Calculated properties

| Formula | Case | Functional | Remark | Result |
|---|---|---|---|---|
| M-phase (P21/c) HfO2 (100) film with 8 layers of metal ions and vacuum on both sides | pristine surface | HSE06 on r2SCAN+rVV10 geometries | not checked against measurements | surface energy per unit area (mean of both faces) 1.82 J m⁻²; E_rel (reference: bulk monoclinic P21/c) 386.5 meV per cation; absolute vacuum-level difference between the two surfaces 0.00 eV |
| unsupported 6-cation-layer (010) slab cleaved from ferroelectric o-ZrO2 (Pca21) | polar direction c, strained +1.5% along both in-plane directions, no surface passivation | PBEsol on r2SCAN+rVV10 geometries | not checked against measurements; it may have no barrier to the lower form; only metastable | surface energy per unit area (mean of both faces, relative to the equally strained crystal) 1.63 J m⁻²; total energy referenced to the zero-strain bulk monoclinic phase (space group P21/c) 543.3 meV per cation; absolute vacuum-level difference between the two surfaces 0.00 eV |